{"formula": "PbBi3Fe3TiO12", "sg": "P1, triclinic", "case": "neutral vacancy on the O sublattice (site 10 of 12), 40-atom host supercell", "xc": "hybrid DFT (HSE06)", "remark": "not the ground state; doubtful", "calculated largest spacing between adjacent energy levels near the Fermi level [eV]": 1.024}
{"formula": "Sc3Se2S", "sg": "Immm", "case": "(100) surface, 5.6 Å film", "xc": "DFT (PBEsol)", "density of states within about 0.2 eV of the Fermi energy [states/eV per atom]": 0.583}
{"formula": "ThCrS3", "sg": "Pnma", "case": "(001) surface, 8.8 Å film", "xc": "SevenNet-0 (machine-learned potential)", "remark": "not the ground state", "surface formation energy [J m-2]": 0.57}
{"formula": "NiPt(001) slab", "sg": "I4_1/amd, tetragonal", "case": "7.6 Å thick film", "xc": "hybrid DFT (HSE06)", "remark": "doubtful", "work function [eV]": 4.93}
{"formula": "TiSn2TaS8", "sg": "P2/m, monoclinic", "xc": "r2SCAN+D3(BJ)", "average layer spacing d_avg [angstrom]": 5.808}
{"formula": "Si2CGe", "sg": "Pmc2_1, orthorhombic", "case": "neutral vacancy on the Ge sublattice (site 2 of 2), 32 atoms per supercell, pure elements as reference", "xc": "hybrid DFT (HSE06)", "remark": "doubtful: it includes the strain energy of another functional's geometry", "formation energy E_f [eV]": 0.83}
{"formula": "BaMg2AuSi", "sg": "I4mm", "case": "(100) surface, 6.8 Å film", "xc": "HSEsol", "remark": "doubtful: it includes the strain energy of another functional's geometry", "surface formation energy [J m-2]": 0.98}
{"formula": "NiTe2V2O10", "sg": "P-1, triclinic", "xc": "hybrid DFT (HSE06)", "calculated largest spacing between adjacent energy levels near the Fermi level [eV]": 2.586, "calculated E_gap (HOMO-LUMO) [eV]": 2.586, "maximum site-projected spin moment [μB]": 1.702}
{"formula": "Hf2TiMoSi2", "sg": "P2_1/m, monoclinic", "xc": "DFT (PBEsol)", "remark": "without LO-TO splitting", "maximum zone-center phonon frequency (no LO-TO splitting) [cm⁻¹]": 414}
{"formula": "TiW2CrN2", "sg": "P4mm", "case": "(110) surface, 6.3 Å film", "xc": "DFT (r2SCAN)", "density of states within about 0.2 eV of the Fermi energy [states/eV per atom]": 0.563}
{"formula": "TiAl2", "sg": "P6_3/mmc, hexagonal", "case": "neutral vacancy on the Al sublattice (site 2 of 2), 36-atom host supercell", "xc": "optB88-vdW", "density of states within about 0.4 eV of the Fermi energy [states/eV per atom]": 0.659}
{"formula": "Ge2Si3C2", "sg": "R3m, rhombohedral", "case": "Ge-site As (site 1 of 4), sublattice concentration 1/12", "xc": "DFT (r2SCAN)", "cell length a [angstrom]": 3.438, "lattice constant c [angstrom]": 61.30, "⟨d⟩ from the doped site to its 4 NNs [angstrom]": 2.315, "change in average atomic volume [%]": -0.349}
{"formula": "DyY2PdIn5", "sg": "Amm2, orthorhombic", "xc": "MACE-MPA-0 (machine-learned potential)", "bulk modulus K [GPa]": 61}
{"formula": "CsBr3 (caesium tribromide)", "sg": "Pnma, orthorhombic", "case": "(010)-oriented surface, 13.1 Å thick film", "xc": "hybrid DFT (HSE06)", "calculated E_g^dir [eV]": 3.499}
{"formula": "KLa2TaO6", "sg": "R3", "case": "Mo substituting for Ta, 1 in 4", "xc": "optB88-vdW", "remark": "doubtful: it includes the strain energy of another functional's geometry", "energy of substitution [eV]": 4.07}
{"formula": "Y2GeCl2", "sg": "P-3m1", "xc": "mBEEF", "calculated band gap E_g [eV]": 0.32}